K2Mn2Br7 (P-1); r2SCAN+U+rVV10; theoretical least direct gap 0.40 eV
Ir3CoNa4S8 (R-3m, rhombohedral); DFT (r2SCAN); field gradient Vzz (Ir) 10.7 ×10²¹ V/m²; field gradient's asymmetry (Ir) 0.61
PtPd14Mn (Amm2, orthorhombic); r2SCAN + SOC; orbital moments (spins along a, Mn) 0.019 μB; orbital moments (spins along a, Pt) 0.132 μB; orbital moments (spins along c, Mn) 0.019 μB; orbital moments (spins along c, Pt) 0.140 μB
Hf5Ba6S16 (I4/mmm, tetragonal), n-type conduction; HSE06 + SOC; highest power factor over relaxation time (with a coefficient of at least 100 microvolt per K, 600 K) 9.3 ×10¹⁰ W/(m K² s); highest power factor over relaxation time (with a coefficient of at least 100 microvolt per K, 900 K) 20 ×10¹⁰ W/(m K² s)
AuAg3Ba4 (Pmm2, orthorhombic), recoil-free γ-ray resonance absorption by gold-197; DFT (r2SCAN); quadrupole splitting (Au) 1.24 mm/s; field gradient Vzz (Au) 10.7 ×10²¹ V/m²; field gradient's asymmetry (Au) 0.76
TiZrMg2 (P4mm, tetragonal); DFT (r2SCAN); universal anisotropy index 9.5
GaIrNiMn (I-4m2, tetragonal); DFT (r2SCAN); quadrupole coupling size (Ga) 0.319 MHz; highest NQR line (Ga) 0.160 MHz
Sr6AlIr2O12 (C2/m); DFT (r2SCAN); quadrupole coupling size (Ir) 31.4 MHz; highest NQR line (Ir) 17.6 MHz